orthorhombic ScSi (#63), stoichiometric crystal | PBEsol + transition-state theory with r²SCAN vibrations (remark: the same calculation in r2SCAN missed its lab check on diffusion in compounds; a lower path may exist) | Ea of the net-transport (non-tracer) diffusivity of Sc along b at 300 °C 5.08 eV | base-10 logarithm of the net-transport diffusion coefficient of scandium along [010], as distinct from its tracer value, in cm²/s at 100 °C -68.0 | base-10 logarithm of the net-transport diffusion coefficient of scandium along [010], as distinct from its tracer value, in cm²/s at 300 °C -44.1 | base-10 logarithm of the net-transport diffusion coefficient of scandium along [010], as distinct from its tracer value, in cm²/s at 400 °C -37.4